Computed values

Q: What does r2SCAN+rVV10 give for the (112̄2) surface of SnTe₅ (tin telluride) (P3̄m1)?
A: The surface energy σ is 0.4 J m-2.